DFT results

Pb2ZrTiO6 (110) [perovskite (100)] grown on Sb2Se3 (100) | r2SCAN+rVV10 | work of separation: 0.394 J/m² | shortest distance across: 2.80 Å | interface dipole: 0.304 eV
film of WSe2 (0001) on B6P (0001) | r2SCAN+rVV10 with HSE06 band edges | valence offset (film less substrate): 1.40 eV | conduction offset (film less substrate): -0.389 eV
Pt (001) on top of LaInO3 (100) | r2SCAN+rVV10 (remark: this method failed a lab check: a work of adhesion's change between two substrates) | work of separation: 1.85 J/m² | work of adhesion (at most twice the metal's surface energy): 1.85 J/m² | contact angle: 105 degrees
2D heterostructure Mg(OH)2/SnSe | r2SCAN+rVV10 with HSE06 band edges | electron barrier from the lower sheet into the upper: 2.08 eV